## Nb3C2 [R-3c, no. 167], (0001)-oriented surface, 12.5 Å thick
r2SCAN results
calculated Eg: 0.00 eV

## Hf2Cr3Ir [P63/mmc, no. 194], neutral vacancy on the hafnium sublattice, 36-atom supercell
r2SCAN results
mean outward displacement of first-shell atoms from the defect site: -0.018 Å
displacement d_max of the most displaced host atom: 0.196 Å

## YPd2Ge2 [I4/mmm, no. 139], (100)-oriented surface, 4.2 Å thick
MACE-MPA-0 (machine-learned potential) results
surface energy: 1.12 J/m²

## La3Sb [Pm-3m, no. 221], neutral nitrogen interstitial, 32-atom supercell
PBEsol results
average DOS within approximately ±0.4 eV of the Fermi level: 1.139 states/eV per atom

## Rh3Pd [P4/mmm], (110) surface, 3.8 Å film
HSE06 results
calculated Eg: 0.00 eV

## CoAg3Zn4 [P4/mmm, no. 123]
PBEsol results
remark: without LO-TO splitting
top zone-centre optical mode: 246 cm^-1

## Na2Li2PbSb2, (10-11) film, film thickness ~8 Å, plane indexed on the ordered lattice
r2SCAN results
VBM depth below vacuum: 3.89 eV

## Rb3OI [P63/mmc, no. 194], neutral vacancy on the rubidium sublattice, relative to the pure elements, supercell of 30 atoms
PBEsol results
defect formation energy: 1.98 eV

## Mn2GeSe4 [I-42m]
MGGAC results
remark: not the ground state
maximum local spin moment: 4.489 μ_B

## Mg6ZnGa [Amm2, no. 38], indium on the gallium site, 1 of 8 replaced
r2SCAN results
substitutional energy: -0.10 eV

## HfZr2 [P6/mmm, no. 191], (10-10)-oriented surface, 17.1 Å thick
PBEsol results
E_vac − EF: 3.38 eV

## Sc2TaB2 [C2/c]
HSE06 results
average DOS within approximately ±0.4 eV of the Fermi level: 0.508 states/eV per atom

## Yb4As3 [I-43d, no. 220], neutral vacancy on the ytterbium sublattice, 28-atom host supercell, Yb-rich regime
MACE-MPA-0 (machine-learned potential) results
defect formation energy: 3.99 eV

## TiMo [Pmmn], (100) surface, 4.4 Å film
HSE06 results
calculated Eg: 0.00 eV

## Cs2AgAuTe2 [P-6m2, no. 187], (11-20)-oriented surface, 4.7 Å thick
HSE12 results
calculated Eg: 2.79 eV

## BaZnO2 [Pnma], (100) surface, 9.0 Å film
HSE06 results
calculated min. direct gap: 2.555 eV

## Y2PtPd5 [Pbam, no. 55], neutral platinum-on-yttrium antisite, relative to the pure elements, supercell of 32 atoms
OFR2 results
remark: doubtful: it includes the strain energy of another functional's geometry
defect formation energy: 3.59 eV

## PbGe2Br6 [R-3m, no. 166], neutral vacancy on the bromine sublattice (site 1 of 3), 36-atom supercell
r2SCAN+rVV10 results
remark: doubtful: the cells may differ in a second way, such as a distortion that only some of them made, so their differences needn't come from the stated change
mean outward displacement of first-shell atoms from the defect site: -0.255 Å
displacement d_max of the most displaced host atom: 0.306 Å

## ScZr3Ru4 [R-3m], (10-10) surface, 6.6 Å film
HSEsol results
E_vac − EF: 3.49 eV

## Ba2AuCu, (11-20) film, approx. thickness 9 Å, Li instead of the outermost Au
N12-SX results
E_vac − EF: 2.38 eV

## Y2BiTe [R-3m, no. 166], (11-20)-oriented surface, 6.6 Å thick
PBEsol results
average DOS within approximately ±0.2 eV of the Fermi level: 0.511 states/eV per atom

## RhSeI [P21/m, no. 11], sheet, 2L
r2SCAN results
conduction band minimum below the vacuum level: 4.16 eV

## Sc2PtSn [P21/m]
PBEsol results
formation enthalpy: -1.00 eV atom⁻¹

## SrCaZnPAs [Cmc21], neutral P vacancy, 30-atom cell, from the pure elements
BEEF-vdW results
remark: doubtful: it includes the strain energy of another functional's geometry
defect formation energy: 3.25 eV